OH⁻-mediated Ge–O bond scission in the GeO$_{2}$ model cluster Ge(OH)$_{3}$-OGe(OH)$_{3}$ in water (3 further explicit waters, etchant at 1 mol/L, associative path) was studied in LC-ωPBE-D3(BJ)/SMD//B3LYP-D4 (remark: this method missed its lab check), where its Gibbs free energy barrier at 25 °C (largest rise from the reactants or any preceding minimum) equals 42.0 kJ mol⁻¹ and its common logarithm of the transition-state theory (TST) rate per bond per second in 1 molar etchant at 25 °C equals 5.4.

Within PBE0-D3(BJ)/SMD//B3LYP-D4, the aqueous cleavage of the Si-N bond of Si(OH)2-NH in the ring Si(OH)2NH(SiH2NH) (a cluster model of silicon nitride) by HF with H3O⁺ (3 further explicit waters, etchant at 1 mol/L, its parts already together, an alternative to the lowest path found, associative path) (remark: this method missed its lab check; rough, as a constrained structure stands in for a saddle; ωB97M-V's Si-N barriers are far below those from measured etch rates) is found to have a Gibbs free energy barrier at 25 °C (largest rise from the reactants or any preceding minimum) of 20.3 kJ mol⁻¹.

aqueous-phase Si–N bond breaking by H$_{3}$PO$_{4}$ in silicon nitride modeled by the Si(NHSiH$_{3}$)$_{3}$-NH$_{2}$ cluster (3 further explicit waters, etchant at 1 mol/L, associative path) was studied in LC-ωPBE-D3(BJ)/SMD//B3LYP-D4 (remark: this method missed its lab check; ωB97M-V's Si-N barriers are far below those from measured etch rates), where its Gibbs free energy barrier at 25 °C (largest rise from the reactants or any preceding minimum) equals 32.6 kJ mol⁻¹ and its common logarithm of the transition-state theory (TST) rate per bond per second in 1 molar etchant at 25 °C equals 7.1.

the aqueous-phase reaction between OH⁻ and SiH(OSiH$_{3}$)$_{2}$–OSiH$_{3}$ (hydrogen silsesquioxane cluster model) that breaks the Si–O bond (3 further explicit waters, etchant at 1 mol/L, associative path) was studied in r2SCAN-D4/SMD//B3LYP-D4 (remark: this method missed its lab check), where its Gibbs free energy barrier at 25 °C (largest rise from the reactants or any preceding minimum) equals 36.7 kJ mol⁻¹ and its common logarithm of the transition-state theory (TST) rate per bond per second in 1 molar etchant at 25 °C equals 6.4.

OH⁻-mediated In–As bond scission in the InAs model cluster In(OH)$_{2}$(H$_{2}$O)-AsH$_{2}$ in water (3 further explicit waters, etchant at 1 mol/L, hydrolysis) was studied in PBE0-D3(BJ)/SMD//B3LYP-D4 (remark: this method missed its lab check; the metal has fewer neighbors than in many solids, so may react far more easily than its film; the metal may hold too few waters; ωB97M-V's barriers on metals are below measured ones), where its Gibbs free energy barrier at 25 °C (largest rise from the reactants or any preceding minimum) equals 115.8 kJ mol⁻¹ and its common logarithm of the transition-state theory (TST) rate per bond per second in 1 molar etchant at 25 °C equals -7.5.

Within PBE0-D3(BJ)/SMD//B3LYP-D4, the aqueous cleavage of the Si-O bond of SiF3-OGe(OH)3 (a cluster model of SiGe's oxide) by HF with H3O⁺ (3 further explicit waters, etchant at 1 mol/L, its parts already together, associative path) (remark: this method missed its lab check) is found to have a Gibbs free energy barrier at 25 °C (largest rise from the reactants or any preceding minimum) of 39.8 kJ mol⁻¹ and a log10 of the reaction rate per bond in 1/s from the Eyring equation at 25 °C with the preassociated etchant complex at 1 M of 5.8.

water-induced Ga–As bond scission in aqueous Ga(OH)$_{2}$(H$_{2}$O)-AsH$_{2}$ (a molecular model of GaAs) (3 further explicit waters, in pure water, hydrolysis) was studied in ωB97M-V/SMD//B3LYP-D4 (remark: this method missed its lab check; rough, as its top isn't a saddle; the metal has fewer neighbors than in many solids, so may react far more easily than its film; the metal may hold too few waters; ωB97M-V's barriers on metals are below measured ones), where its Gibbs free energy barrier at 25 °C (largest rise from the reactants or any preceding minimum) equals 90.0 kJ mol⁻¹ and its log10 of the per-bond transition state theory rate in s⁻¹ at 25 °C in pure H2O equals -3.0.

Within r2SCAN-D4/SMD//B3LYP-D4, the reaction in which H$_{2}$O$_{2}$ in water oxidizes the silicon–germanium bond of the SiGe model cluster SiH$_{3}$-GeH$_{3}$ (3 further explicit waters, etchant at 1 mol/L, multistep oxidation) (remark: this method missed its lab check; ωB97M-V's barriers for Ge and SiGe are far above those from measured etch rates) is found to have a Gibbs free energy barrier at 25 °C (largest rise from the reactants or any preceding minimum) of 88.2 kJ mol⁻¹ and a common logarithm of the transition-state theory (TST) rate per bond per second in 1 molar etchant at 25 °C of -2.7.

H$_{3}$PO$_{4}$-assisted hydrolysis of the Si–O bond in the SiO$_{2}$ cluster model Si(OH)$_{2}$F-OSi(OH)$_{3}$ in aqueous solution (3 further explicit waters, etchant at 1 mol/L, associative path) was studied in ωB97M-V/SMD//B3LYP-D4 (remark: this method missed its lab check), where its Gibbs free energy barrier at 25 °C (largest rise from the reactants or any preceding minimum) equals 49.4 kJ mol⁻¹, its common logarithm of the transition-state theory (TST) rate per bond per second in 1 molar etchant at 25 °C equals 4.1 and its log k$_{2}$ (Eyring, per bond, k$_{2}$ in M⁻¹ s⁻¹, 25 °C, infinite dilution) equals 4.1.

aqueous-phase Si-N cleavage by HF + AcOH in Si(NH$_{2}$)$_{3}$-N(SiH$_{3}$)$_{2}$ (SiN cluster model) (3 further explicit waters, etchant at 1 mol/L, its parts already together, associative path) was studied in ωB97M-V/SMD//B3LYP-D4 (remark: this method missed its lab check; probably overstates the barrier, as another protonated group would leave first; another path, with a much lower barrier, may be taken instead; ωB97M-V's Si-N barriers are far below those from measured etch rates), where its ΔG‡ at 25 °C (maximum rise in G from the reactants or any prior on- or off-path minimum) equals 82.6 kJ mol⁻¹ and its log10 of the reaction rate per bond in 1/s from the Eyring equation at 25 °C with the preassociated etchant complex at 1 M equals -1.7.

Within ωB97M-V/C-PCM//B3LYP-D4, the rupture of the Si–N linkage upon H$_{2}$F$_{3}$⁻ attack on Si(NH$_{2}$)$_{3}$–NHSiH$_{3}$ (a molecular model of silicon nitride) in aqueous media (3 further explicit waters, etchant at 1 mol/L, associative path) (remark: this method missed its lab check; probably overstates the barrier, as another protonated group would leave first; ωB97M-V's Si-N barriers are far below those from measured etch rates) is found to have a Gibbs free energy barrier at 25 °C (largest rise from the reactants or any preceding minimum) of 44.1 kJ mol⁻¹ and a common logarithm of the transition-state theory (TST) rate per bond per second in 1 molar etchant at 25 °C of 5.1.

Within LC-ωPBE-D3(BJ)/SMD//B3LYP-D4, HCl-mediated W–O bond scission in the WO$_{3}$ model cluster WO$_{2}$(OH)-OWO$_{2}$OH in water (3 further explicit waters, etchant at 1 mol/L, its parts already together, a path on which the metal first binds the new group) (remark: this method missed its lab check; rough, as its top isn't a saddle; the metal has fewer neighbors than in many solids, so may react far more easily than its film; the metal may hold too few waters; ωB97M-V's barriers on metals are below measured ones; forms with a further bridge, which can be much lower, were left out) is found to have a Gibbs free energy barrier at 25 °C (largest rise from the reactants or any preceding minimum) of 54.0 kJ mol⁻¹ and a log10 of the reaction rate per bond in 1/s from the Eyring equation at 25 °C with the preassociated etchant complex at 1 M of 3.3.

the aqueous cleavage of the Si-F bond of SiF3-F by HO2⁻ (keeping its O-O bond) (3 further explicit waters, etchant at 1 mol/L, an alternative to the lowest path found, associative path) was studied in PBE0-D3(BJ)/SMD//B3LYP-D4 (remark: this method missed its lab check; rough, as a constrained structure stands in for a saddle), where its Gibbs free energy barrier at 25 °C (largest rise from the reactants or any preceding minimum) equals 71.1 kJ mol⁻¹.

Within DLPNO-CCSD(T)/CBS//B3LYP-D4 plus ωB97M-V/SMD solvation, the aqueous cleavage of the Si-O bond of Si(OH)2(O⁻)-OSiH3 (a cluster model of SiO2 in an alkali) by acid hydrolysis with H3O⁺ (3 further explicit waters, etchant at 1 mol/L, an alternative to the lowest path found, associative path) (remark: this method missed its lab check) is found to have a Gibbs free energy barrier at 25 °C (largest rise from the reactants or any preceding minimum) of 86.5 kJ mol⁻¹.

the cleavage of the Zr–O bond by aqueous F⁻ in the Zr(OH)$_{3}$-OZr(OH)$_{3}$ cluster model of ZrO$_{2}$ (3 further explicit waters, etchant at 1 mol/L, a path on which the metal first binds the new group) was studied in ωB97M-V/SMD//B3LYP-D4 (remark: this method missed its lab check; the metal has fewer neighbors than in many solids, so may react far more easily than its film; the metal may hold too few waters; ωB97M-V's barriers on metals are below measured ones; forms with a further bridge, which can be much lower, were left out), where its ΔG‡ at 25 °C (maximum rise in G from the reactants or any prior on- or off-path minimum) equals 53.9 kJ mol⁻¹ and its common logarithm of the transition-state theory (TST) rate per bond per second in 1 molar etchant at 25 °C equals 3.3.

Si-C bond breaking by aqueous F⁻ etchant on SiC or SiCO (both represented by the Si(OH)$_{3}$-CH$_{2}$SiH$_{3}$ cluster) (4 further explicit waters, etchant at 1 mol/L, associative path) was studied in LC-ωPBE-D3(BJ)/SMD//B3LYP-D4 (remark: this method missed its lab check), where its Gibbs free energy barrier at 25 °C (largest rise from the reactants or any preceding minimum) equals 155.4 kJ mol⁻¹ and its common logarithm of the transition-state theory (TST) rate per bond per second in 1 molar etchant at 25 °C equals -14.4.

Ge-Si bond oxidation in an aqueous medium with HO$_{2}$⁻ as the oxidant (SiGe represented by a GeH(SiH$_{3}$)$_{2}$-SiH$_{3}$ cluster) (3 further explicit waters, etchant at 1 mol/L, multistep oxidation) was studied in PBE0-D3(BJ)/SMD//B3LYP-D4 (remark: this method missed its lab check; ωB97M-V's barriers for Ge and SiGe are far above those from measured etch rates), where its Gibbs free energy barrier at 25 °C (largest rise from the reactants or any preceding minimum) equals 47.8 kJ mol⁻¹ and its common logarithm of the transition-state theory (TST) rate per bond per second in 1 molar etchant at 25 °C equals 4.4.

Within ωB97M-V/SMD//B3LYP-D4, the breaking of the Si-O bond in Si(OH)$_{3}$-OH with HF$_{2}$⁻ as the aqueous etching species (3 further explicit waters, etchant at 1 mol/L, associative path) (remark: this method missed its lab check) is found to have a Gibbs free energy barrier at 25 °C (largest rise from the reactants or any preceding minimum) of 49.1 kJ mol⁻¹, a common logarithm of the transition-state theory (TST) rate per bond per second in 1 molar etchant at 25 °C of 4.2 and a log k$_{2}$ (Eyring, per bond, k$_{2}$ in M⁻¹ s⁻¹, 25 °C, infinite dilution) of 4.2.

Within ωB97M-V/C-PCM//B3LYP-D4, OH⁻-mediated Hf–O bond scission in the HfO$_{2}$ model cluster Hf(OH)$_{3}$-OHf(OH)$_{3}$ in water (3 further explicit waters, etchant at 1 mol/L, hydrolysis) (remark: this method missed its lab check; the metal has fewer neighbors than in many solids, so may react far more easily than its film; the metal may hold too few waters; ωB97M-V's barriers on metals are below measured ones; forms with a further bridge, which can be much lower, were left out) is found to have a Gibbs free energy barrier at 25 °C (largest rise from the reactants or any preceding minimum) of 60.8 kJ mol⁻¹ and a common logarithm of the transition-state theory (TST) rate per bond per second in 1 molar etchant at 25 °C of 2.1.

Within ωB97M-V/SMD//B3LYP-D4, the aqueous cleavage of the Si-O bond of Si(OH)F2-OSiH3 (a cluster model of SiO2) by water (helped by H2PO4⁻) (3 further explicit waters, etchant at 1 mol/L, an alternative to the lowest path found, associative path) (remark: this method missed its lab check) is found to have a Gibbs free energy barrier at 25 °C (largest rise from the reactants or any preceding minimum) of 37.8 kJ mol⁻¹.

Within r2SCAN-D4/SMD//B3LYP-D4, Si–Si bond cleavage by aqueous OH⁻ at the (100)-like SiH(OH)-Si edge site of the H-terminated Si10 cage cluster (3 further explicit waters, etchant at 1 mol/L, associative path) (remark: this method missed its lab check) is found to have a Gibbs free energy barrier at 25 °C (largest rise from the reactants or any preceding minimum) of 60.0 kJ mol⁻¹ and a common logarithm of the transition-state theory (TST) rate per bond per second in 1 molar etchant at 25 °C of 2.3.

Within ωB97M-V/SMD//B3LYP-D4, the aqueous cleavage of the Si-Ge bond of SiH2(GeH3)-GeH3 (a cluster model of SiGe) by HF (3 further explicit waters, etchant at 1 mol/L, an alternative to the lowest path found, associative path) (remark: this method missed its lab check; ωB97M-V's barriers for Ge and SiGe are far above those from measured etch rates) is found to have a Gibbs free energy barrier at 25 °C (largest rise from the reactants or any preceding minimum) of 96.7 kJ mol⁻¹.

Within PBE0-D3(BJ)/SMD//B3LYP-D4, the aqueous cleavage of the Si-N bond of Si(NH2)3-NH2 (a cluster model of silicon nitride) by water (helped by acetic acid) (3 further explicit waters, etchant at 1 mol/L, associative path) (remark: this method missed its lab check; ωB97M-V's Si-N barriers are far below those from measured etch rates) is found to have a Gibbs free energy barrier at 25 °C (largest rise from the reactants or any preceding minimum) of 38.6 kJ mol⁻¹ and a common logarithm of the transition-state theory (TST) rate per bond per second in 1 molar etchant at 25 °C of 6.0.

Within LC-ωPBE-D3(BJ)/SMD//B3LYP-D4, Ga-O bond cleavage by HF in aqueous solution in Ga(OH)$_{2}$(H$_{2}$O)-OIn(OH)$_{2}$(H$_{2}$O) (a cluster model for In, Ga, Zn or Sn oxides such as IGZO or ITO) (3 further explicit waters, etchant at 1 mol/L, a path on which the metal first binds the new group) (remark: this method missed its lab check; the metal has fewer neighbors than in many solids, so may react far more easily than its film; the metal may hold too few waters; ωB97M-V's barriers on metals are below measured ones; forms with a further bridge, which can be much lower, were left out) is found to have a Gibbs free energy barrier at 25 °C (largest rise from the reactants or any preceding minimum) of 31.9 kJ mol⁻¹ and a common logarithm of the transition-state theory (TST) rate per bond per second in 1 molar etchant at 25 °C of 7.2.

the aqueous cleavage of the Si-Si bond of Si(SiH3)2(OH)-SiH3 (a cluster model of silicon) by F⁻ (6 further explicit waters, etchant at 1 mol/L, an alternative to the lowest path found, associative path) was studied in PBE0-D3(BJ)/SMD//B3LYP-D4 (remark: this method missed its lab check), where its Gibbs free energy barrier at 25 °C (largest rise from the reactants or any preceding minimum) equals 72.9 kJ mol⁻¹.

OH⁻-mediated Si–Ge bond scission in the SiGe model cluster SiH$_{2}$(OH)-Ge(SiH$_{3}$)$_{3}$ in water (3 further explicit waters, etchant at 1 mol/L, direct path with no adduct) was studied in ωB97M-V/C-PCM//B3LYP-D4 (remark: this method missed its lab check; ωB97M-V's barriers for Ge and SiGe are far above those from measured etch rates), where its Gibbs free energy barrier at 25 °C (largest rise from the reactants or any preceding minimum) equals 55.6 kJ mol⁻¹ and its common logarithm of the transition-state theory (TST) rate per bond per second in 1 molar etchant at 25 °C equals 3.0.

Within ωB97M-V/C-PCM//B3LYP-D4, the F⁻-assisted hydrolysis of the Si–Si bond in the silicon cluster model Si(SiH$_{3}$)F$_{2}$-SiH$_{3}$ in aqueous solution (3 further explicit waters, etchant at 1 mol/L, associative path) (remark: this method missed its lab check) is found to have a ΔG‡ at 25 °C (maximum rise in G from the reactants or any prior on- or off-path minimum) of 62.6 kJ mol⁻¹ and a common logarithm of the transition-state theory (TST) rate per bond per second in 1 molar etchant at 25 °C of 1.8.

the aqueous cleavage of the Si-N bond of Si(NH2)3-N(CH3)2 (a cluster model of SiCN) by HF with H3O⁺ (3 further explicit waters, etchant at 1 mol/L, its parts already together, associative path) was studied in r2SCAN-D4/SMD//B3LYP-D4 (remark: this method missed its lab check; probably overstates the barrier, as another protonated group would leave first; ωB97M-V's Si-N barriers are far below those from measured etch rates), where its Gibbs free energy barrier at 25 °C (largest rise from the reactants or any preceding minimum) equals 47.7 kJ mol⁻¹ and its log10 of the reaction rate per bond in 1/s from the Eyring equation at 25 °C with the preassociated etchant complex at 1 M equals 4.4.

the aqueous cleavage of the Ti-N bond of Ti(OOH)(OH)2-NHTi(OH)3 (a cluster model of titanium nitride in peroxide) by HF with H3O⁺ (3 further explicit waters, etchant at 1 mol/L, its parts already together, a path on which the metal first binds the new group) was studied in LC-ωPBE-D3(BJ)/SMD//B3LYP-D4 (remark: this method missed its lab check; rough, as its top isn't a saddle; the metal has fewer neighbors than in many solids, so may react far more easily than its film; the metal may hold too few waters; ωB97M-V's barriers on metals are below measured ones; forms with a further bridge, which can be much lower, were left out), where its Gibbs free energy barrier at 25 °C (largest rise from the reactants or any preceding minimum) equals 27.4 kJ mol⁻¹ and its log10 of the reaction rate per bond in 1/s from the Eyring equation at 25 °C with the preassociated etchant complex at 1 M equals 8.0.

the aqueous cleavage of the Si-N bond of Si(NH2)2(OH)-NHSiH3 (a cluster model of silicon nitride) by OH⁻ (3 further explicit waters, etchant at 1 mol/L, associative path) was studied in LC-ωPBE-D3(BJ)/SMD//B3LYP-D4 (remark: this method missed its lab check; ωB97M-V's Si-N barriers are far below those from measured etch rates), where its Gibbs free energy barrier at 25 °C (largest rise from the reactants or any preceding minimum) equals 60.1 kJ mol⁻¹ and its common logarithm of the transition-state theory (TST) rate per bond per second in 1 molar etchant at 25 °C equals 2.3.

Y-O bond breaking by acid hydrolysis (H$_{3}$O⁺, aqueous) in the Y(OH)$_{2}$(H$_{2}$O)-OY(OH)$_{2}$(H$_{2}$O) cluster model of Y$_{2}$O$_{3}$ (3 further explicit waters, etchant at 1 mol/L, hydrolysis) was studied in ωB97M-V/SMD//B3LYP-D4 (remark: this method missed its lab check; the metal has fewer neighbors than in many solids, so may react far more easily than its film; the metal may hold too few waters; ωB97M-V's barriers on metals are below measured ones; forms with a further bridge, which can be much lower, were left out), where its Gibbs free energy barrier at 25 °C (largest rise from the reactants or any preceding minimum) equals 54.8 kJ mol⁻¹ and its common logarithm of the transition-state theory (TST) rate per bond per second in 1 molar etchant at 25 °C equals 3.2.

Si–Si bond cleavage by aqueous HF$_{2}$⁻ at the (100)-like SiHF-Si edge site of the H-terminated Si10 cage cluster (3 further explicit waters, etchant at 1 mol/L, associative path) was studied in PBE0-D3(BJ)/SMD//B3LYP-D4 (remark: this method missed its lab check; B3LYP-D4 and ωB97M-V disagree, so the saddle may be misplaced), where its Gibbs free energy barrier at 25 °C (largest rise from the reactants or any preceding minimum) equals 77.7 kJ mol⁻¹ and its common logarithm of the transition-state theory (TST) rate per bond per second in 1 molar etchant at 25 °C equals -0.8.